According to r2SCAN meta-GGA, an O atom (bonded to 2 In, 1 Ga and 1 Zn; 3.28 Å from the defect) at an O vacancy (charge +2; the missing O was bonded to 2 In and 1 Ga; nearest metals In at 1.9 Å, In at 2.5 Å, Ga at 2.7 Å, Ga at 3.4 Å and In at 3.8 Å) in a-InGaZnO4 (low density, 4.75 g/cc) (remark: not checked against measurements; a learned potential made the glass; without the cell's charged background, about 0.2 eV higher per unit of positive charge; with the core hole its sign may differ) has an initial-state O 1s core-level binding energy shift relative to the O average in the defect-free film of 0.89 eV and an initial-state contribution to the O 1s binding energy shift, referenced to the same atom with no defect present of 0.45 eV.

According to r2SCAN meta-GGA, an O atom (bonded to 4 In; 3.65 Å from the defect) at an O vacancy holding one H (charge +1; as H on metal; the missing O was bonded to 3 In; nearest metals In at 1.9 Å, In at 2.0 Å, In at 2.9 Å, In at 3.6 Å and In at 3.7 Å) in amorphous In2O3 (remark: not checked against measurements; a learned potential made the glass; without the cell's charged background, about 0.2 eV higher per unit of positive charge; with the core hole its sign may differ) has an initial-state O 1s core-level binding energy shift relative to the O average in the defect-free film of 0.82 eV and an initial-state contribution to the O 1s binding energy shift, referenced to the same atom with no defect present of 0.00 eV.

At the r2SCAN meta-GGA level, an O atom (bonded to 2 In, 1 Ga and 1 Zn; 2.76 Å from the defect) at interstitial H (charge -1; as a hydroxyl; nearest metals In at 2.5 Å, Zn at 2.5 Å, In at 2.6 Å, In at 2.6 Å and Zn at 2.7 Å) in amorphous oxide with a metal composition of In:Ga:Zn = 2:1:1 (remark: not checked against measurements; a learned potential made the glass; metals trap two of the electrons, and in HSE06 such forms are almost never as stable as charge +1; without the cell's charged background, about 0.2 eV higher per unit of positive charge; with the core hole its sign may differ) shows an initial-state O 1s core-level binding energy shift relative to the O average in the defect-free film of 0.30 eV and an initial-state contribution to the O 1s binding energy shift, referenced to the same atom with no defect present of -0.54 eV.

At the r2SCAN meta-GGA level, an O atom (bonded to 2 In and 1 Zn; to 3 In without the defect; 1.58 Å from the defect) at interstitial H (charge -1; as a hydroxyl; nearest metals In at 2.6 Å, In at 2.7 Å, In at 2.8 Å, In at 2.8 Å and Zn at 3.1 Å) in amorphous oxide with a metal composition of In:Ga:Zn = 4:2:3 (remark: not checked against measurements; a learned potential made the glass; it may ionize in a larger cell; metals trap two of the electrons, and in HSE06 such forms are almost never as stable as charge +1; includes a lasting rearrangement of the glass; without the cell's charged background, about 0.2 eV higher per unit of positive charge; with the core hole its sign may differ) shows an initial-state O 1s core-level binding energy shift relative to the O average in the defect-free film of -0.56 eV and an initial-state contribution to the O 1s binding energy shift, referenced to the same atom with no defect present of -0.16 eV.

According to r2SCAN meta-GGA, an O atom (bonded to 4 Zn; 3.21 Å from the defect) at an O vacancy holding one H (charge +1; as H on metal; the missing O was bonded to 1 In, 1 Ga and 2 Zn; nearest metals Ga at 1.9 Å, Zn at 2.0 Å, In at 2.5 Å, Zn at 2.6 Å and Zn at 3.3 Å) in amorphous oxide with a metal composition of In:Ga:Zn = 1:1:4 (remark: not checked against measurements; a learned potential made the glass; without the cell's charged background, about 0.2 eV higher per unit of positive charge; with the core hole its sign may differ) has an initial-state O 1s core-level binding energy shift relative to the O average in the defect-free film of -0.12 eV and an initial-state contribution to the O 1s binding energy shift, referenced to the same atom with no defect present of 0.13 eV.

At the r2SCAN meta-GGA level, an O atom (bonded to 3 In and 1 Zn; 3.99 Å from the defect) at an O vacancy (charge +2; the missing O was bonded to 2 In, 1 Ga and 1 Zn; nearest metals In at 2.1 Å, In at 2.3 Å, Ga at 2.4 Å, Zn at 2.9 Å and Ga at 3.3 Å) in amorphous oxide with a metal composition of In:Ga:Zn = 3:1:2 (remark: not checked against measurements; a learned potential made the glass; includes a lasting rearrangement of the glass; without the cell's charged background, about 0.2 eV higher per unit of positive charge; with the core hole its sign may differ) shows an initial-state O 1s core-level binding energy shift relative to the O average in the defect-free film of 0.48 eV and an initial-state contribution to the O 1s binding energy shift, referenced to the same atom with no defect present of 0.35 eV.